monoclinic TiSi3O8 (space group P2/m), ε_biax = +0.5% in the (001) plane by r2SCAN meta-GGA → average volume per atom 8.5 Å³/atom
cubic TiSiO4 (space group F-43m) by DFT-LDA (remark: doubtful: it includes the strain energy of another functional's geometry) → E_form -3.18 eV per atom
cubic TiMnFe4 (space group F-43m) by rSCAN (remark: doubtful) → density of states within about 0.2 eV of the Fermi energy 0.508 states/eV per atom, electron spin polarization in an energy window around E_F 35.29 %, largest on-site spin moment 3.629 μ_B
hexagonal Zr5CdPb3 (space group P6_3/mcm) by WC → density of states within about 0.4 eV of the Fermi energy 0.789 states/eV per atom
trigonal GeGa4STe6 (space group P-3m1) by rev-vdW-DF2 → average volume per atom 26.0 Å³/atom
trigonal TiVSTe3 (space group P3m1), cell parameters taken from TiTaSTe3 by HSE06 hybrid DFT → density of states within about 0.2 eV of the Fermi energy 0.269 states/eV per atom, electron spin polarization in an energy window around E_F 31.69 %, largest on-site spin moment 1.817 μ_B
tetragonal Co4PdSi5 (space group P4/m) by HSE06 hybrid DFT → density of states within about 0.2 eV of the Fermi energy 0.217 states/eV per atom, electron spin polarization in an energy window around E_F -20.53 %, largest on-site spin moment 0.869 μ_B
cubic NbMn2Ga (space group Fm-3m), ↑↓↑↓ spin stacking of (110) planes by LDA+SOC → calculated E_gap 0.00 eV
trigonal FeCo9Pd2 (space group P3m1) by DFT (PBEsol) → average volume per atom 11.3 Å³/atom
tetragonal Mg2SnSe4 (space group I-42m) by r2SCAN meta-GGA → average volume per atom 28.9 Å³/atom
SrCu4Ge3 (space group P4/mmm), on the lattice of SrAg4Ge3 by LAK → density of states within about 0.2 eV of the Fermi energy 0.445 states/eV per atom
LaCoSn (space group P4/nmm) by DFT (PBEsol) (remark: without LO-TO splitting) → ω_max(Γ) 197 cm^-1